1. GaN (gallium nitride), Mn-F pair (MnGa–FN), charge +2, spin 2, about Cs symmetry, nucleus: Ga with 4 N at 1.93 to 1.97 Å, 3.02 Å from the atom with the most spin, mean of 2 alike: DD-PBE0 on HSE06 geometries (remark: the isotropic part lacks core polarization) isotropic ⁶⁹Ga hyperfine coupling a 13.0 MHz, axial ⁶⁹Ga hyperfine coupling b (A∥ = a + 2b) 1.19 MHz